DFT results

[PBE0-D3(BJ)//ωB97X-D3(BJ)] e + ReO → Re+ + O- + e (ion-pair production, gas phase) (remark: not checked against measurements; a ground state's spin is unsure; lacks the spin-orbit correction): thermochemical threshold energy at 0 K = 11.07 eV
[rev-vdW-DF2//r2SCAN+rVV10] amorphous HfO2 with 6.7 OH per nm², reaction O-H* + HfCp2Cl2 → O-Hf(C5H5)2Cl* + HCl (HfCp2Cl2 = dichlorobis(cyclopentadienyl)hafnium) at a full inhibitor layer of acetylacetone (enol) (bound by Hacac + OH* → C5H7O2* + H2O; 3.3 per nm²), 1.19 nm² cell (remark: not checked against measurements; from a constrained structure, not a true saddle; one patch of a glass that a learned potential made): transition-state energy (relative to the separated reactants) = 3.07 eV, activation barrier (from the adsorbed state) = 3.69 eV, shift of the transition-state energy by the inhibitor (inhibited less uninhibited surface, each at its best site) = 3.41 eV
[rev-vdW-DF2] the reaction H2O2* → 2 OH* on Rh(111) precovered with 6.0 CH3C per nm², 1.01 nm² cell (remark: this method missed its lab check on clean surfaces' barriers; the clean surface's value is doubtful): energy of the transition state less that on the clean surface, both relative to the gas = 0.02 eV
[CCSD(T)//ωB97X-D3(BJ)] unimolecular gas-phase decomposition of TiCl₂(NH₂)₂ to TiCl₂(NH₂) + NH₂ (remark: not checked against measurements; some of this molecule's thresholds have a large triples correction): bond dissociation energy at 0 K = 3.60 eV
[DFT-HSE06] Si on Zn's site with added H near the interface of amorphous Al2O3 on amorphous InGaZn4O7, 2.6 Å into the amorphous InGaZn4O7 from interface 1 (remark: one site in one model; the glass itself may hold the carrier; includes a wider rearrangement of the stack; this method missed its lab check): transition level above valence band of amorphous InGaZn4O7 (+3/+1) = 2.38 eV
[r2SCAN on HSE06 geometries] α-quartz silicon dioxide (space group P3₂21), Cu(Si) defect, charge 0, spin 3/2, about C2 symmetry, nucleus: Si with 4 O at 1.61 to 1.63 Å, 3.11 Å from the atom with the most spin, mean of 2 alike, the lower in isotropic coupling's size of 2 such: net spin on the atom (in its Voronoi cell) = 0.007 electrons
[DFT-r2SCAN] Si2N2O (space group Cmc21), P on Si's site next to interstitial H, charge -2, atom: N with 1 H at 1.08 Å and 2 Si at 1.68 to 1.69 Å, 1.1 Å from the defect: Bader charge of N (ground state) = -2.10 e, change in the Bader charge of N (from the perfect crystal) = 0.21 e
[transition-state theory on HSE06-D3(BJ)//r2SCAN+rVV10] silicon (100)-(2×1) with a single hydrogen on each dimer atom, etch step (*Ge)(*Si)(*SiH)SiF + HF(g) → (*Ge)(*Si)SiF2 + *SiH2 (HF breaking the Si-Si dimer bond; Ge in place of one of the site's Si neighbours), surface unit cell of 1.18 nm² (remark: r2SCAN+rVV10 missed its lab check on barriers): log10 of the rate of crossing the barrier in s⁻¹ (from the gas at 1 Torr, per free site, 25 °C) = -17.0, log10 of the rate of crossing the barrier in s⁻¹ (from the gas at 1 Torr, per free site, 250 °C) = -8.3, log10 of the rate of crossing the barrier in s⁻¹ (from the gas at 1 Torr, per free site, 600 °C) = -3.6, log10 of the rate constant of crossing the barrier in s⁻¹ (from the adsorbed state, 25 °C) = -12.3, log10 of the rate constant of crossing the barrier in s⁻¹ (from the adsorbed state, 250 °C) = -1.7, log10 of the rate constant of crossing the barrier in s⁻¹ (from the adsorbed state, 600 °C) = 4.0
[ωB97M-V/SMD//B3LYP-D4 with no outer waters] aqueous [Cr(C4H4O6)(H2O)4]⁺, octahedral, quartet, ligand bound by 1 alcohol O and 1 carboxyl O, protonated at alcohol O and carboxyl O; ligand, in any protonation state: L-tartrate: HOMO energy = -9.922 eV, LUMO energy (may be a diffuse state) = 0.412 eV, continuum solvation energy = -414.3 kJ/mol, dipole moment (about the center of mass) = 19.16 D
[rev-vdW-DF2] AlCl/Cu(111), clean surface, associative (non-dissociative) adsorption at 1.14 nm⁻² (remark: the same calculation in r2SCAN+rVV10 missed its lab check): adsorption energy (negative if bound) = -2.14 eV
[r2SCAN ΔSCF] beta-Si3N4 (space group P63/m), Mg on Si's site next to interstitial O, charge -2, atom: N with 1 O at 1.51 Å, 2 Si at 1.71 Å and 1 Mg at 2.02 Å, 1.5 Å from the defect (remark: such values missed their lab check): core-level N 1s binding-energy shift (relative to the same site in the perfect crystal) = 0.07 eV, core-level N 1s binding-energy shift (relative to the mean over N's sites in the perfect crystal) = 0.17 eV, initial-state part of the N 1s shift (relative to the same site in the perfect crystal) = 0.02 eV, final-state (screening) part of the N 1s shift (relative to the same site in the perfect crystal) = 0.05 eV
[PBE0-D3(BJ)//ωB97X-D3(BJ)] PF₃⁻ formation from Mo(CO)₂(PF₃) by gas-phase DEA with loss of neutral Mo(CO)₂ (remark: not checked against measurements; a ground state's spin is unsure): thermochemical threshold energy at 0 K = 2.70 eV
[PBE0-D4//rev-vdW-DF2] sublimation of Ta₂I₁₀, hypothetical molecular crystal isostructural with the Nb analogue, space group P1̄, 1 f.u. per primitive cell (remark: the same calculation in rev-vdW-DF2 missed its lab check on differences between like compounds): static sublimation energy (no vibrations) = 218.9 kJ/mol, sublimation enthalpy at 298 K = 213.9 kJ/mol, D4 dispersion part of the static sublimation energy = 231.0 kJ/mol
[DFT-r2SCAN] am-InGaZnO₄, O atom (bonded to 2 In, 1 Ga and 1 Zn at 1.98 to 2.23 Å), no defects, quench #6 (remark: such values missed their lab check; a learned potential made the glass): quadrupole coupling C_Q of ¹⁷O = -3.03 MHz, field-gradient asymmetry η = 0.56
[r2SCAN+rVV10] wurtzite-structure GaN with 50% of its cation sites occupied by Sc, (0001) monodomain film, in-plane biaxial strain +3%, a single quasi-random Ga₂₄Sc₂₄N₄₈ configuration (remark: not checked against measurements): elastic constant C11 = 251 GPa, elastic constant C12 = 145 GPa, elastic constant C13 = 122 GPa, elastic constant C33 = 126 GPa, elastic constant C44 = 105 GPa
[PBEsol ΔSCF on r2SCAN+rVV10 geometries] bare, unpassivated (100) TiN, C atom (bonded to 3 H and Ga; one of 2 alike) of intact adsorbed GaMe3, 0.86 nm⁻² coverage (remark: its lab check passed, but had no case like this; the hole is probably overscreened in this small cell): core-level C 1s binding energy (from the Fermi level, calibrated to one measured line) = 284.57 eV
[RPBE//rev-vdW-DF2] reaction Ru(C6H6)(chd)* → Ru(cyclo[CH2CHCHCHCHCH])(C6H6)* + H* on Ru(0001) precovered with 5.0 O per nm², 1.59 nm² cell, chd: 1,3-cyclohexadiene (remark: any barrier to entering the layer is left out): energy of the transition state relative to the gas-phase reactant = 1.59 eV
[r2SCAN with HSE06 band edges] GaAl₇N₈ (space group Cm), Cl(N) defect, at the 4b lattice site of an ordered alloy, surrounded by 3 aluminum and 1 gallium atoms averaging 1.90 Å from the site (remark: the host's gap may be too narrow): transition level above valence band (+2/+1) = 4.28 eV, transition level below conduction band (+2/+1) = 0.95 eV, transition level above valence band (+1/0) = 4.67 eV, transition level below conduction band (+1/0) = 0.56 eV
[r2SCAN+rVV10] 0.25 ML O(fcc)/Ir(111)-(2×2), C atom (in C2H5; bonded to 3 H and C) of reacted ZnEt2 (split into C2H5Zn (on Ir) and C2H5 (on Ir)), 0.98 nm⁻² coverage (remark: other products may be lower): shortest bond length C-H = 1.09 Å, longest bond length C-H = 1.10 Å, bond length C-C = 1.51 Å, height above the adsorbate-free surface's top heavy atom = 1.8 Å
[DFT-r2SCAN] ZrO2 (space group Pca21), interstitial Pd (remark: the spin is unsure; a lower state may be missing): unpaired electrons (charge +4) = 0.0, unpaired electrons (charge +2) = 0.0, unpaired electrons (charge +1) = 1, unpaired electrons (charge 0) = 0.0, local moment on the Pd atom (charge +1, in its PAW sphere) = 0.61 μB
[DFT-r2SCAN] amorphous multicomponent oxide with In, Ga and Zn cations in a mole ratio of 2:1:1, Ga atom (neighbours O at 1.84, 1.85, 1.86, 2.08 and 2.11 Å; nearest metal Zn at 2.87 Å; 2.54 Å from the defect) at interstitial H (charge +1; as a hydroxyl; nearest metals Zn at 2.5 Å, Ga at 2.5 Å, In at 2.6 Å, Ga at 2.7 Å and In at 2.8 Å) (remark: such values missed their lab check; a learned potential made the glass; the sign means little, as η is near 1): quadrupole coupling C_Q of ⁷¹Ga = 21.1 MHz, field-gradient asymmetry η = 0.96
[DFT-PBEsol] antipolar orthorhombic (Pbca) HfO₂ doped with 18.8 cat.% Lu, charge-compensated by oxygen vacancies on 4.69% of the O sites, zero external stress, random alloy modelled by one Hf₂₆Lu₆O₆₁ SQS (remark: not checked against measurements; the polar phase is strongly distorted; a more distorted form of the stress-free polar phase is lower): energy relative to the polar Pca21 phase = -23.6 meV per formula unit
[r2SCAN ΔSCF on r2SCAN+rVV10 geometries] gaseous ethanol (EtOH), C atom (bonded to 3 H and C), free molecule: core-level C 1s binding energy (from the vacuum level, calibrated to one measured line) = 290.73 eV, core-level C 1s binding-energy shift (relative to C bonded to 4 H in gaseous CH4) = -0.11 eV, initial-state part of the C 1s shift (relative to C bonded to 4 H in gaseous CH4) = 0.23 eV, final-state (screening) part of the C 1s shift (relative to C bonded to 4 H in gaseous CH4) = -0.34 eV
[HSE06 ΔSCF on r2SCAN geometries] wurtzite aluminum nitride (space group P6₃mc), Hᵢ defect, charge -1, atom: Al with 1 H at 1.74 Å and 4 N at 1.91 to 1.98 Å, 1.7 Å from the defect (remark: such values missed their lab check, which had only other elements): core-level Al 2p binding-energy shift (relative to the perfect crystal) = -0.70 eV
[DFT-HSE06] monoclinic (P21/c) HfO2 with Y on 12.5% of the cation sites and Ta on 12.5% of the cation sites, stress-free, one quasi-random Hf24Y4Ta4O64 cell (remark: not checked against measurements): shortest edge of the pseudocubic cell = 5.144 Å, middle edge of the pseudocubic cell = 5.193 Å, longest edge of the pseudocubic cell = 5.318 Å
[PBEsol + Kubo-Greenwood] ditungsten nitride (W₂N) (space group I4₁/amd), randomly distributed N vacancies, N-site fraction 9%, overall site fraction 3.1/100, no phonons, direction-averaged (remark: not checked against measurements): residual resistivity = 44.4 μΩ cm, residual resistivity per defect concentration = 14 μΩ cm per % of sites
[PBE0-D3(BJ)//ωB97X-D3(BJ)] the gas-phase dissociative electron attachment e⁻ + InClI2 → InI2 + Cl⁻ (remark: not checked against measurements): thermochemical threshold energy at 0 K = 0.01 eV
[RPBE//rev-vdW-DF2] the reaction CH3* → CH2* + H* on Mo(111) (remark: not checked against measurements): reaction energy (each species adsorbed separately) = -0.05 eV
[harmonic transition-state theory on optB88-vdW//rev-vdW-DF2] surface reaction CH₃C(N)NC_ads → CH₃CN_ads + CN_ads at the Al/Co-terminated (110) surface of CoAl (remark: the same calculation in rev-vdW-DF2 missed its lab check on barriers): log10 of the backward rate constant in s⁻¹ (300 °C, per site at unit coverages) = 2.2
[ωB97X-D3(BJ)] the transition state of the gas-phase ligand exchange SiBr4 + AlCl3 → SiBr3Cl + AlBrCl2, singlet path: Si-Br distance (breaking bond) = 2.52 Å, Si-Br Mayer bond order (breaking bond) = 0.66, Al-Cl distance (breaking bond) = 2.24 Å, Al-Cl Mayer bond order (breaking bond) = 0.73, Si-Cl distance (forming bond) = 2.35 Å, Si-Cl Mayer bond order (forming bond) = 0.66
[scalar-relativistic r2SCAN] isolated F⁰–Au⁰ atom pair, state: lowest found, ratio: interaction energy / unscreened nuclear repulsion energy (remark: not checked against measurements): screening function (0.6 Å apart) = 0.0343, screening function (0.7 Å apart) = 0.0229, screening function (0.8 Å apart) = 0.0155, screening function (0.9 Å apart) = 0.0105, screening function (1 Å apart) = 0.00702, screening function (1.1 Å apart) = 0.00452
[r2SCAN+rVV10] vacancy-compensated Hf-doped zinc-blende Al₀.₇₅Sc₀.₂₅N (Hf on 12.5% and vacancies on 4.17% of cation sites), zero external stress, random alloy modelled by one Al₂₈Sc₁₂Hf₆N₄₈ SQS (remark: not checked against measurements): energy relative to the wurtzite phase = 160.4 meV per formula unit